Calculated properties

We ran DFT (r2SCAN) on ScAlO₃ (P2₁/m) and found that its E_f is -3.56 eV/atom.

We ran DFT (LDA) on BaPtN (P4₂/mmc) and found that its elastic stiffness coefficient c33 is 141.7 GPa, its elastic stiffness coefficient c44 is 37.55 GPa, its νH is 0.312, its longitudinal sound speed in the polycrystalline material is 4.362 km/s, its polycrystalline shear wave velocity is 2.280 km/s and its Debye temperature from elastic constants is 279.6 K.

When Sc₂S₂Se (Immm) (+4.5% shear strain between [001] and [100]) is calculated with DD-RSH-CAM, the calculated minimum direct band gap is 2.830 eV.

We ran DFT (r2SCAN) on Na₂SnBrI₃ (I4mm) (at 3 GPa) (remark: doubtful: the k-mesh, or the interpolation on it, may be too coarse) and found that its electron effective mass m* is 0.10 m0.